(0001)-oriented β-Si3N4 with surface concentrations of 6.0 × 10¹⁴ OH/cm² and 6.0 × 10¹⁴ NH/cm², C atom (in C12H33HfN4; bonded to 3 H and N; C-N 1.48 Å) of reacted Hf(NEtMe)4 (turned into C12H33HfN4 (with H from the slab, on O)), surface coverage 0.67 nm⁻²; r2SCAN on r2SCAN+rVV10 geometries (remark: the surface is metastable, as it has a lower form; other products may be lower); ground-state QTAIM charge of C: 0.28 e; Bader atomic charge q(C) in the core-hole final state, hole charge counted: -0.80 e; screening electrons gained by the adsorbate with the core hole (Bader count, which overstates charge transfer): 0.07
alpha-cristobalite SiO2 (101) surface carrying 4.9 × 10¹⁴ single silanols/cm², gain peak (mostly the scissor of CH2 bonded to two C; the higher in wavenumber of 2 such) in the infrared difference spectrum (after less before, reacting groups only, field normal to the surface, 20 cm-1 line width) of the step O-H* + Ir(EtCp)(cod) → O-Ir(cod)* + EtCpH (cod = 1,5-cyclooctadiene), cell covering 1.6 square nanometres; r2SCAN+rVV10 (remark: such values missed their lab check in r2SCAN+rVV10; the product may have lower forms); harmonic vibrational frequency: 1504 cm^-1
Ga2O3 in the amorphous phase, O atom (bonded to 3 Ga at 1.78 to 2.00 Å), undefected host, quenched structure no. 8; r2SCAN with semicore states (remark: such values missed their lab check; a learned potential made the glass; the sign means little, as η is near 1); oxygen-17 quadrupolar coupling C_Q: 4.94 MHz
atomic H adsorbed on Si-terminated CoSi2(111) precovered with 5.4 N per nm², 1.12 nm² cell; r2SCAN+rVV10//rev-vdW-DF2 (remark: the same calculation in rev-vdW-DF2 missed its lab check on clean surfaces; the surface itself rearranges; the layer rearranges into a lower form than its reference; may include a further rebuilding of the surface; the layer is metastable); E_form (ref. H2(g)): -0.38 eV; change in adsorbate binding energy from the clean surface (positive = weakened, negative = strengthened): 0.12 eV
transfer of the cyclo[C(CH2)CHCHCHCH] ligand from Rh(cyclo[C(CH2)CHCHCHCH])(chd)* to the Rh(100) surface, leaving Rh(chd)*, chd: 1,3-cyclohexadiene; optB88-vdW//rev-vdW-DF2 (remark: this method puts whole depositions too far uphill; an adsorbate's ring lies on the surface, and has nearly left its metal); reaction energy E_rxn, non-interacting separate adsorbates: -0.15 eV
HfSiO4 [I41/amd], Br on O's site; DD-RSH-CAM (remark: this method missed its lab check); charge-state transition level (1+/1−) referenced to the VBM: 6.17 eV; charge-state transition level (1+/1−) under the CBM: 2.73 eV
interstitial H near the interface of SiO2 on the polar faces of 4H-SiC (model 3), 2.3 Å into the 4H-SiC from interface 2, the C face, (000-1), of 4H-SiC against SiO2, bonded to 1 C at charge +1, bonded to 3 Si at charge -1, Fermi level at the VBM of 4H-SiC, against H2 molecules; hybrid DFT (HSE06) (remark: one site in one model; its depth differs with its charge; not checked against measurements); formation energy of the defect with charge q = -1: 4.29 eV
α-germanium, interstitial Co, net charge: +1, unpaired electrons: 2, free-carrier scattering omitted; PBEsol (partly with r2SCAN force constants) + T-matrix and Boltzmann transport (remark: the same calculation in r2SCAN missed its lab check on dopants that give free carriers; leaves out scattering by the defect's spin or reorientation; the host's gap nearly or wholly closes in this functional; sensitive to a small gap between the defect's levels); defect concentration giving Δκ_L/κ_L,0 = −10% at room temperature: 1.3e+19 per cm³; defect concentration giving Δκ_L/κ_L,0 = −50% at room temperature: 3.3e+20 per cm³
amorphous Nb2O5, reaction Nb-O + NH3 → Nb-NH2 + H-O of one molecule with one Nb-O bond, at one 2 Å bond picked as typical, with the attacked Nb bonded to 6 O, and the leaving O to 2 Nb at an angle of 148° to the bond; r2SCAN+rVV10 (remark: not checked against measurements; a learned potential made the glass; other bonds change too; the search is unsure in glasses with a metal); energy of the pre-reaction complex relative to the gas-phase molecule and the bare glass: -0.98 eV
Y-doped wurtzite ZnO with Y on 4.17% of cation sites and charge-compensating vacancies on 2.08% of cation sites, zero external stress, random alloy modelled by one Zn45Y2O48 SQS; DFT-LDA (remark: not checked against measurements); electromechanical coupling coefficient k_t²: 8.6 %
bare Si(100) slab with p(2×2) dimer buckling, O atom (bonded to Mo, and to Si of the surface; O-Mo 1.89 Å, O-surface Si 1.68 Å) of intact adsorbed MoO2Cl2, surface coverage 0.85 nm⁻²; HSE06 ΔSCF on r2SCAN+rVV10 geometries (remark: not checked against measurements; at best metastable, as a reacted form is lower; less sure, as electrons probably drifted into a level that the hole pulls down); O 1s XPS chemical shift referenced to the O atom bonded to Mo in the free MoO2Cl2 molecule: -2.24 eV
gaseous BCl2(O2CH), name: dichloro(formato)borane; binary-encounter-Bethe (BEB) theory on G0W0 levels//ωB97X-D3(BJ) (remark: this method missed its lab check); maximum total electron ionization cross section σ_max: 12.7 Å²